Calculated properties

The reaction HfCp2Me2 → C12H15Hf* + H* (by C-H scission; HfCp2Me2 = bis(cyclopentadienyl)dimethylhafnium) on pristine Co(0001) (0.84 nm² cell) was studied in rev-vdW-DF2//r²SCAN+rVV10 (remark: not checked against measurements; other bonds change too), where its reaction energy with the products still adsorbed, referenced to the separated reactants equals -1.57 eV.
Within transition-state theory on optB88-vdW//r²SCAN+rVV10, the reaction [C6H5N]H* + AlEt3 → [C6H5N]AlEt2* + C2H6 (AlEt3 = triethylaluminium) at a full inhibitor layer of aniline (bound by aniline → C6H6N* + ½ H2; 5.4 per nm²) on pristine Cu(111) (1.48 nm² cell, gas at 10 Pa) (remark: not checked against measurements; a lower path may exist; from a constrained structure, not a true saddle; the final products' energy is unknown; with estimated vibrations) is found to have a log10 of the site-normalized net reaction rate in s⁻¹ at 150 °C, with competing channels neglected of -60.8, a log10 of the site-normalized net reaction rate in s⁻¹ at 250 °C, with competing channels neglected of -49.5 and a log10 of the site-normalized net reaction rate in s⁻¹ at 350 °C, with competing channels neglected of -41.8.
Within transition-state theory on r²SCAN+rVV10, H2O adsorbed on a full inhibitor layer of trimethoxy(phenyl)silane (bound by SiPh(OMe)3 → SiC9H13O3* + ½ H2; 1.3 per nm²) on pristine W(110) (1.48 nm² cell) (remark: this method missed its lab check on layers' densities and losses; includes a rearrangement of the surface; some of the layer's molecules broke further as it was packed) is found to have an Arrhenius activation energy E_a,des for desorption of the intact molecule, T = 250 °C of 0.81 eV, a log₁₀ of the Arrhenius prefactor for desorption of the intact molecule, in s⁻¹, at 250 °C of 16.3, a decadic logarithm of the molecular desorption rate constant in s⁻¹ at 150 °C of 6.6, a decadic logarithm of the molecular desorption rate constant in s⁻¹ at 250 °C of 8.5, a decadic logarithm of the molecular desorption rate constant in s⁻¹ at 350 °C of 9.7 and a decadic logarithm of the molecular desorption rate constant in s⁻¹ at 450 °C of 10.6.
Within transition-state theory on r²SCAN+rVV10 (no better than guessing on published processes), the initial uptake of tetrakis(dimethylamido)hafnium with no inhibitor on bare TiC(100) versus amorphous HfO2 with 6.7 OH per nm² (precursor at 10 Pa) (remark: this method missed its lab check on sticking probabilities; first steps on ideal surfaces, not a film's selectivity; one patch of a glass that a learned potential made; the limits are for a further step that takes 1 s or no time; this approach missed its lab check on selectivity; uptake on TiC(100) may be too high) is found to have a lower bound of log10 of the TiC(100)-to-HfO2 uptake-rate ratio at 350 °C of -5.9 and an upper bound on log10(r_TiC(100)/r_HfO2) at 350 °C of 0.0.